tetragonal ordered Sn<sub>0.5</sub>Si<sub>0.5</sub>P (No. 122), same cell size and shape as ZnSiP<sub>2</sub> / r2SCAN / near-Fermi-level density of states (DOS, window half-width ≈ 0.2 eV) 0.544 states/eV per atom
tetragonal PdRh (No. 141) / WC / near-Fermi-level density of states (DOS, window half-width ≈ 0.2 eV) 1.736 states/eV per atom / Fermi-surface average of v<sub>F</sub> 2.988 10⁵ m/s
W3SSe5 (P3m1), on the lattice of Zr3SSe5 / rVV10 / near-Fermi-level density of states (DOS, window half-width ≈ 0.2 eV) 0.664 states/eV per atom
YNi3Al2 (Cmmm) / LDA / near-Fermi-level density of states (DOS, window half-width ≈ 0.2 eV) 0.766 states/eV per atom
tetragonal MoRu<sub>4</sub>Sc<sub>3</sub> (No. 123) / SOGGA / near-Fermi-level density of states (DOS, window half-width ≈ 0.2 eV) 0.516 states/eV per atom
TaRe3 (P2/m) / MS-PBEl / near-Fermi-level density of states (DOS, window half-width ≈ 0.2 eV) 0.860 states/eV per atom / Fermi-surface average of v<sub>F</sub> 5.271 10⁵ m/s
rhombohedral AlCo<sub>3</sub>Y<sub>2</sub> (No. 166) / AM05 / near-Fermi-level density of states (DOS, window half-width ≈ 0.2 eV) 1.008 states/eV per atom
Al5N4As (I-4m2) / r2SCAN / near-Fermi-level density of states (DOS, window half-width ≈ 0.2 eV) 0.100 states/eV per atom
cubic AgYZn<sub>4</sub> (No. 216), same cell size and shape as YPd<sub>4</sub>Ag / PBEsol / near-Fermi-level density of states (DOS, window half-width ≈ 0.2 eV) 0.527 states/eV per atom / Drude plasma energy ħω_p averaged over directions 5.261 eV / (ρλ)_avg over directions 11.10 10⁻¹⁶ Ω m²
Zr2S2SeTe (P3m1), +1.5% biaxial strain in the (0001) plane / HSE06+D3(BJ) / near-Fermi-level density of states (DOS, window half-width ≈ 0.2 eV) 0.157 states/eV per atom / E<sub>strain</sub> 4.784 meV atom⁻¹ / average of the two in-plane principal stresses (tension taken as positive) 2.104 GPa
trigonal AgAu<sub>2</sub>CaZn<sub>2</sub> (No. 164) / HSE06 / near-Fermi-level density of states (DOS, window half-width ≈ 0.2 eV) 0.301 states/eV per atom
cubic AlNiRuSc (No. 216) / HSE06 / near-Fermi-level density of states (DOS, window half-width ≈ 0.2 eV) 0.135 states/eV per atom / Voigt–Reuss–Hill shear modulus 99.04 GPa / Hill-averaged Young's modulus 247.6 GPa / single-crystal elastic constant C11 303.8 GPa / single-crystal elastic constant C12 95.97 GPa / single-crystal elastic constant C44 95.92 GPa
Ru2Ir3Ag (P4/mmm) / vdW-DF2 / near-Fermi-level density of states (DOS, window half-width ≈ 0.2 eV) 0.854 states/eV per atom
tetragonal BaMgPt<sub>2</sub>Zn (No. 119) / HSE06 / near-Fermi-level density of states (DOS, window half-width ≈ 0.2 eV) 0.271 states/eV per atom / Voigt–Reuss–Hill shear modulus 28.24 GPa / Hill-averaged Young's modulus 75.19 GPa / single-crystal elastic constant C11 101.8 GPa / single-crystal elastic constant C12 48.58 GPa / single-crystal elastic constant C13 65.09 GPa
tetragonal RhSc<sub>4</sub>Zr (No. 123) / r2SCAN / near-Fermi-level density of states (DOS, window half-width ≈ 0.2 eV) 1.161 states/eV per atom / Drude plasma energy ħω_p averaged over directions 2.947 eV / ab-plane unscreened plasma frequency 3.333 eV / intraband plasma energy for polarisation parallel to the c axis 1.959 eV / (ρλ)_avg over directions 15.54 10⁻¹⁶ Ω m² / resistivity–mean free path product in the basal plane 12.66 10⁻¹⁶ Ω m²
tetragonal AlGaPd<sub>2</sub>Sr (No. 119), same cell size and shape as SrMgPd<sub>2</sub>Ga / r2SCAN+rVV10 / near-Fermi-level density of states (DOS, window half-width ≈ 0.2 eV) 0.463 states/eV per atom
hexagonal GeTi<sub>2</sub> (No. 189) / r2SCAN-L / near-Fermi-level density of states (DOS, window half-width ≈ 0.2 eV) 0.607 states/eV per atom
NbPtSi (P4/nmm) / HSE06 / near-Fermi-level density of states (DOS, window half-width ≈ 0.2 eV) 0.338 states/eV per atom / Voigt–Reuss–Hill shear modulus 111.3 GPa / Hill-averaged Young's modulus 288.3 GPa / single-crystal elastic constant C11 340.0 GPa / single-crystal elastic constant C12 219.7 GPa / single-crystal elastic constant C13 138.8 GPa
trigonal As<sub>2</sub>CaMn<sub>2</sub> (No. 164), (0001) plane strained biaxially by +3%, remaining dimensions unchanged / PBEsol (remark: not the ground state) / near-Fermi-level density of states (DOS, window half-width ≈ 0.2 eV) 0.738 states/eV per atom / spin polarisation of the electronic states near the Fermi level -17.29 % / highest spin magnetic moment among all atomic sites 2.494 μ_B / E<sub>strain</sub> 16.89 meV atom⁻¹ / average of the two in-plane principal stresses (tension taken as positive) 4.373 GPa
SnGe (Cm) / r2SCAN / near-Fermi-level density of states (DOS, window half-width ≈ 0.2 eV) 0.377 states/eV per atom / Fermi-surface average of v<sub>F</sub> 6.345 10⁵ m/s
tetragonal ordered SrRhGe<sub>0.5</sub>Si<sub>0.5</sub> (No. 99) / optB86b-vdW (remark: doubtful: it relaxed to a cell whose proportions differ from the given one's by over 8%) / near-Fermi-level density of states (DOS, window half-width ≈ 0.2 eV) 0.580 states/eV per atom
LaRu2GeSi (I4mm), on the lattice of LaCo2GeSi / vdW-DF3-opt2 / near-Fermi-level density of states (DOS, window half-width ≈ 0.2 eV) 0.582 states/eV per atom
tetragonal NiRu<sub>2</sub>Y<sub>3</sub> (No. 123), -1% isotropic strain within the (110) plane / PBEsol (remark: doubtful) / near-Fermi-level density of states (DOS, window half-width ≈ 0.2 eV) 0.416 states/eV per atom
rhombohedral BiInO<sub>2</sub> (No. 166) / r2SCAN / near-Fermi-level density of states (DOS, window half-width ≈ 0.2 eV) 0.132 states/eV per atom
cubic AgTi<sub>3</sub> (No. 223) / r2SCAN / near-Fermi-level density of states (DOS, window half-width ≈ 0.2 eV) 1.101 states/eV per atom
cubic IrMg<sub>2</sub>Ni (No. 225) / revTPSS / near-Fermi-level density of states (DOS, window half-width ≈ 0.2 eV) 0.406 states/eV per atom / Fermi-surface average of v<sub>F</sub> 6.438 10⁵ m/s
monoclinic CoFe<sub>2</sub>Pt<sub>3</sub> (No. 10) / HSE12s / near-Fermi-level density of states (DOS, window half-width ≈ 0.2 eV) 0.268 states/eV per atom / spin polarisation of the electronic states near the Fermi level -32.82 % / highest spin magnetic moment among all atomic sites 3.637 μ_B
NbW3 (P42/mmc) / vdW-DF3-opt2 / near-Fermi-level density of states (DOS, window half-width ≈ 0.2 eV) 0.671 states/eV per atom
Mg2Sr (Fd-3m) / PBEsol+SOC (remark: doubtful) / near-Fermi-level density of states (DOS, window half-width ≈ 0.2 eV) 0.803 states/eV per atom
TiRh3 (Pm-3m), +1.5% uniaxial strain along [001] / HSE06 / near-Fermi-level density of states (DOS, window half-width ≈ 0.2 eV) 0.600 states/eV per atom / Fermi-surface average of v<sub>F</sub> 5.568 10⁵ m/s / E<sub>strain</sub> 2.783 meV atom⁻¹ / uniaxial stress (tension positive) 4.436 GPa
hexagonal GePtTi (No. 186) / PBEsol / near-Fermi-level density of states (DOS, window half-width ≈ 0.2 eV) 0.336 states/eV per atom / Voigt–Reuss–Hill shear modulus 59.27 GPa / Hill-averaged Young's modulus 157.9 GPa / single-crystal elastic constant C11 293.3 GPa / single-crystal elastic constant C12 171.8 GPa / single-crystal elastic constant C13 100.6 GPa
Ti4AuSiC2 (P-6m2) / r2SCAN+SOC / near-Fermi-level density of states (DOS, window half-width ≈ 0.2 eV) 0.538 states/eV per atom